Simulation summary

formula  system  theory  remark  lower bound on log10 of the TiSi2(001):SiO2 uptake-rate ratio at 250 °C  upper end of the estimated range of log10 of the TiSi2(001)-to-SiO2 uptake rate ratio at 250 °C
bare C54-TiSi2(001) vs. a-SiO2 (4.1 OH/nm²)  initial uptake of tricarbonyl(trimethylenemethane)ruthenium after the inhibitor butanal (100 Pa; a full layer wherever it stays), P_prec = 10 Pa  transition-state theory on rev-vdW-DF2//r2SCAN+rVV10 (no better than guessing on published processes)  this method missed its lab check on sticking probabilities; first steps on ideal surfaces, not a film's selectivity; one patch of a glass that a learned potential made; the limits are for a further step that takes 1 s or no time; the reference surface relaxed to a lower form; the slab has a lower form; this approach missed its lab check on selectivity; uptake on TiSi2(001) is rough  -16.9  -14.5